compound	symmetry	system	functional	remark	result
Ta solute atom at the [001] symmetric tilt Σ5 (210) grain boundary in face-centred cubic Cu	-	solute concentration at the boundary of 1 atom/0.86 nm²	DFT-r2SCAN	only its sign was checked against measurements	Rice-Wang change in the work of separation per solute atom (negative if embrittling) (solute at its most stable site on either fracture surface) 0.11 eV; change in the work of separation per area (solute at its most stable site on either fracture surface) 0.02 J/m²
Li$_2$PtIn	F-43m	crystal structure from r2SCAN	PBEsol + Boltzmann transport with a constant relaxation time	the same calculation in r2SCAN missed its lab check on Hall coefficients for a constant mean free path; the mean Hall coefficient's sign depends on the scattering that is assumed	ordinary weak-field Hall coefficient at 295 K (negative if electron-like) 0.813 ×10⁻¹⁰ m³/C
Si$_2$Cl$_6$* → 2 SiCl$_3$* on Si-terminated NbSi$_2$(10-12)	-	-	optB88-vdW//rev-vdW-DF2	the same calculation in rev-vdW-DF2 missed its lab check; the path may rise further; only an estimate, as no saddle converged	activation barrier from the adsorbed reactant 0.35 eV; energy of the transition state relative to the gas-phase reactant -0.32 eV
SrTiO$_3$ (perovskite, 4 f.u. cell, 1 Hf in place of Ti)	-	epitaxial (111) film, misfit strain 0%, P1 symmetry, a ≤ b ≤ c in pseudocubic notation	DFT-PBEsol	the same calculation in PBEsol on the r2SCAN+rVV10 structure missed its lab check; for one orientation of the dopants	optical permittivity along a 5.55; optical permittivity along b 5.56; optical permittivity along c 5.44